First-principles data

Crystal, Space group, Functional, ΔEf [eV/atom]
monoclinic CrFeCu2O4, "P2/m, monoclinic", r2SCAN+U, -1.51
BaTiAs2, P21/m, DFT (r2SCAN), -1.11
monoclinic Au2SbSe3, "C2/m, monoclinic", r2SCAN+rVV10, -0.10
Mg3SnO5, C2/m, DFT (r2SCAN), -2.53
triclinic VCuF4, "P1, triclinic", r2SCAN+U, -2.54
monoclinic In3La2N5, "P21, monoclinic", DFT (r2SCAN), -0.64
monoclinic Sr2SbF, "P21/c, monoclinic", DFT (r2SCAN), -2.31
monoclinic AlHg3CuO5, "P21, monoclinic", r2SCAN+rVV10, -1.20